Simulation summary

Compound	Symmetry	System	Theory	Ionization potential [eV]
trigonal In₃P₂Sb(112̄0) slab	P3m1	slab thickness = 4.4 Å	HSE06	5.59
orthorhombic barium hafnium telluride (BaHfTe₃)	Pnma	(100) surface plane, slab thickness = 8.0 Å	PBE0@PBE	6.17